Q: What does HSE06 give for ordered Rb0.5K0.5CuH2 (F-43m) (remark: doubtful: the cell's symmetry or starting geometry may have kept it from a lower structure)?
A: The theoretical band-gap energy is 3.5 eV.

Q: What does r²SCAN+D3(BJ) give for KAgC2 (P4_2/mmc)?
A: The theoretical band-gap energy is 2.8 eV.

Q: What does v2-sregTM give for the (100) surface of ZrIr2In (I4/mmm) (4.3 Å film)?
A: The theoretical band-gap energy is 0.0 eV.

Task: estimate the PBEsol result for LaCr2Ge2C (P4/mmm).
Answer: theoretical band-gap energy 0.0 eV

Q: What does HSE06 give for the (010) surface plane of Ca2AuGe2 (C2/m) (8.9 Å thick)?
A: The theoretical band-gap energy is 0.0 eV.

Q: What does PBEsol give for Fe2Co3Ga (P-3m1)?
A: The theoretical band-gap energy is 0.0 eV.

Task: estimate the HISS+SOC result for the (10-11) surface of Hf2CN4 (P-3m1) (11.3 Å film).
Answer: theoretical band-gap energy 4.3 eV

Q: What does HISS give for Hf2MoPd (P4/mmm)?
A: The theoretical band-gap energy is 0.0 eV.

Q: What does LDA give for rocksaline MgWN2?
A: The theoretical band-gap energy is 1.0 eV.

Task: estimate the HSE06 result for the (11-20) surface plane of Co3PdNi2 (P3m1) (6.3 Å thick).
Answer: theoretical band-gap energy 0.0 eV

Task: estimate the PBEsol result for TiCuB (Cmcm).
Answer: theoretical band-gap energy 0.0 eV

Q: What does HSEsol give for YbNi2Si2 (Fmmm)?
A: The theoretical band-gap energy is 0.0 eV.

Q: What does PBEsol give for C16N8H48Br3Cl (P1)?
A: The theoretical band-gap energy is 4.8 eV.

Task: estimate the GLLB-SC result for Ga6Se5S (Cm).
Answer: theoretical band-gap energy 1.9 eV

Task: estimate the PBEsol result for NiSbO2 (C222_1).
Answer: theoretical band-gap energy 0.0 eV

Q: What does r²SCAN+rVV10 give for beta-SrCN2?
A: The theoretical band-gap energy is 3.5 eV.